Computed values

According to DFT-r2SCAN, CaSnO3 (Pnma) has a ρ of 5.55 g/cm3, a decomposition energy ΔEd (compound minus competing phases) of -24 meV atom⁻¹ and an energy of cohesion of 5.27 eV per atom. Experimentally, it has a density of 5.572 g/cm³ (perovskite type, X-ray cell volume). At the strained cells' stresses (r2SCAN) level, Mg3Te4Zn (No. 121) (temperature: 900, bands: hse06, carriers: holes, doping: 19) shows a longitudinal elastic stiffness given to AMSET of 61 GPa. According to DFT-r2SCAN, the (013) surface of Th2S3-type Ti2O3 (Pnma) has a surface formation energy of 1.5 J m-2. At the DFT-r2SCAN level, InLi2Ni (No. 216) shows a reflectance contrast between polarisations at 532 nm of 0 points. According to BEEF-vdW against the same mixture relaxed again, Ta8Mo (I4/mmm) (compare: mixture) has an E(compound) − E(competing-phase mixture) in BEEF-vdW of 11 meV atom⁻¹. According to DFT-r2SCAN, Al3Ge3Y (No. 194) has a cell volume per atom of 22 Å3/atom. According to r2SCAN+U, Mg4O5V (No. 166) (temperature: 300) has a four-phonon contribution to the total scattering of heat-carrying phonons at 300 K (r2SCAN+U) of 11.32 % and a mean free path at which the normalized cumulative κph reaches 0.5 at 300 K in r²SCAN+U BTE calculations of 22.6 nm. According to DFT-HSE06, NiWO4 (P2/c) has a Λ at κ_cum/κL = 0.5 (HSE06 phonon BTE, 300 K) of 30.4 nm, a relative contribution of four-phonon processes to the scattering of heat-carrying modes at 300 K, from the Boltzmann transport equation with HSE06 of 3.8 % and an increase in lattice thermal conductivity on isotopic purification at 300 K (HSE06) of 0.76 %. According to DFT-r2SCAN, HfLaPd6(331) (No. 225) has a surface formation energy of 1.6 J m-2. At the DFT-PBEsol level, hexagonal BaAl2O4 (P63) (temperature: 300) shows a largest eigenvalue of the κl tensor at 300 K (Peierls–Boltzmann equation, DFT-PBEsol) of 2.04 W/m·K, a directionally averaged isotopically pure lattice thermal conductivity κ_lat at 300 K from the Boltzmann transport equation with the PBEsol functional of 1.36 W/m·K, a relative contribution of four-phonon processes to the scattering of heat-carrying modes at 300 K, from the Boltzmann transport equation with the PBEsol functional of 16.5 %, a phonon mean free path at 50% cumulative lattice thermal conductivity at 300 K (BTE, PBEsol) of 1.1 nm, a κ_lat (a axis, 300 K, PBEsol BTE) of 1.02 W/m·K and a PBEsol phonon thermal conductivity in the b direction at 300 K from Boltzmann transport theory of 1.02 W/m·K. At the PBEsol with the coupling to phonons level, MoPt2 (No. 71) shows an electronic specific heat coefficient γ of 6.36 mJ/(mol K²). According to DFT-r2SCAN, C3Ti2V2 (No. 15) has an elastic shear modulus of 146 GPa and a Young modulus of 356 GPa. At the G0W0 with the Bethe-Salpeter equation (from r2SCAN) level, KNaO (No. 129) shows a G0W0-BSE energy of the first direct exciton of 4.36 eV and a calculated binding energy of the exciton associated with the optical gap of 0.58 eV. According to r2SCAN+rVV10, GaPSe2S2 (C2) has an enthalpy of formation of -0.4 eV per atom. At the DFT-r2SCAN level, Ti3NbAl2 (P-3m1) (remark: the magnetic order is undecided) shows a net spin moment of 0.0 μ_B/atom. At the DFT-HSE06 level, LaSeBr (P21/c) shows a calculated E_gap of 3.2 eV. At the DFT-r2SCAN level, Cu2BeSnTe4 (I-4) shows a lattice contribution to the thermal conductivity at 300 K, maximized over direction (Boltzmann equation, r2SCAN functional) of 8.71 W/m·K. At the r2SCAN+rVV10, with independent particles level, Sr7Bi23O40 (C2/m) shows a 365 nm k value of the film of 0.46 and a film refractive index at 365 nm of 2.61. At the DFT-r2SCAN level, La2PSe (No. 166) shows a reflectance contrast between polarisations at 633 nm of 0 points, a mean imaginary relative permittivity ε″ due to interband transitions in the 800–2500 nm range of 3.3, a ⟨σ_abs⟩/V over the 700–1350 nm band for a small sphere in H₂O of 23.2 μm² per μm³ and a ⟨σ_abs⟩/V over the 400–700 nm band for a small sphere in H₂O of 8.3 μm² per μm³. At the Boltzmann equation in r2SCAN+U, with Mg's mass set to 87.6 level, MgNi4O8 (R-3m) (temperature: 300, mass of: Mg, mass: 87.6) (remark: without scattering by spins) shows a Tr(κph)/3 at T = 300 K from the phonon Boltzmann equation at the r2SCAN+U level, with one atomic species assigned a different mass of 21.38 W/m·K, a largest principal value of the r2SCAN+U BTE lattice thermal conductivity tensor at 300 K after mass substitution on one element of 27.81 W/m·K, a κ_lat along the lowest-conductivity axis (T = 300 K, BTE, r²SCAN+U, mass of one atomic species changed) of 8.50 W/m·K, a ratio of κph in the most conductive direction to that in the least conductive at 300 K with one element assigned a different mass (BTE, r2SCAN with Hubbard U) of 3.27, an isotopically pure κ_lat at 300 K (orientational average, phonon BTE, r²SCAN+U, mass substitution on one element) of 22.62 W/m·K and a κ_lat(300 K) along the a axis from the BTE with r2SCAN+U force constants and mass substitution on one element of 27.81 W/m·K. At the DFT-PBEsol level, BHf2Ir6 (No. 225) shows a logarithmic average phonon frequency ω_log of 17.2 meV and a λ⟨ω²⟩ of 97 meV². According to DFT-HSE06, copper metavanadate (No. 2) (temperature: 300) has a relative contribution of four-phonon processes to the scattering of heat-carrying modes at 300 K, from the Boltzmann transport equation with HSE06 of 23.6 % and a Λ at κ_cum/κL = 0.5 (HSE06 phonon BTE, 300 K) of 4.0 nm. At the DFT-r2SCAN level, Ca4Rh3(110) (No. 220) (remark: perhaps lowered by a distortion) shows a surface formation energy of 0.3 J m-2. At the DFT-r2SCAN level, Lu6STe2(102) (No. 14) shows a surface formation energy of 1.0 J m-2. According to r2SCAN+rVV10, Sb4Se3Te3 (No. 8) has an elastic shear modulus of 20 GPa and a Young modulus of 50 GPa. According to DFT-r2SCAN, AlLa2Te (No. 63) (remark: without scattering by electrons or spins; metallic, and in good metals electrons carry most of the heat; the lattice part leaves out scattering by electrons, so may be too high) has a r2SCAN phonon thermal conductivity in the a direction at 300 K from Boltzmann transport theory of 10.10 W/m·K, a lattice thermal cond. κ_latt ∥ b (T = 300 K, r2SCAN, Boltzmann eq.) of 2.89 W/m·K, a κL along c at 300 K (r2SCAN-BTE) of 9.45 W/m·K, an isotopically pure average lattice thermal conductivity at 300 K (r2SCAN, BTE) of 7.57 W/m·K and a r2SCAN phonon thermal conductivity κph in the direction of best heat conduction at 300 K of 10.10 W/m·K. At the DFT (LDA) level, LaMg4Ni (No. 189) shows a μs (repulsion due to spin fluctuations) of 0.52. According to r2SCAN+rVV10, In4Te3 (Pnnm) has a net spin moment of 0.0 μ_B/atom. According to r2SCAN+rVV10, the (001) surface of SnSe2 (P21/c) has an ionization potential (IP) of 6.3 eV. According to DFT-r2SCAN, Mn3Pd7(110) (No. 12) has a surface formation energy of 1.8 J m-2. At the r2SCAN, for the best-conducting or the mean polarisation level, As3W2 (No. 12) (remark: above a zero of ε1 at 0.46 eV that is too damped to count) shows an energy of the lowest-lying plasmon mode for the most conducting or the mean polarization of 22.68 eV. At the Boltzmann equation in the hybrid HSE06, with Sr's mass set to 137.3 level, S3Sr2Zn (No. 62) (temperature: 300, mass of: Sr, mass: 137.3) shows a κC/(κP + κC) at T = 300 K (phonon BTE, HSE06, mass substitution on one element) of 10.15 %, a relative contribution of four-phonon processes to the scattering of heat-carrying modes at 300 K, from the HSE06 Boltzmann transport equation with the atomic mass of one element modified of 8.7 %, a phonon mean free path at 50% cumulative lattice thermal conductivity at 300 K (BTE, HSE06, one element's mass changed) of 21.8 nm, a κ_lat(300 K) along the a axis from the BTE with HSE06 force constants and mass substitution on one element of 1.29 W/m·K, a lattice thermal conductivity along the b axis at 300 K from the Boltzmann transport equation in HSE06 with the atomic mass of one element changed of 2.37 W/m·K and a c-axis lattice thermal conductivity κl at T = 300 K from Boltzmann transport with the HSE06 hybrid functional and a modified mass for one element of 1.15 W/m·K.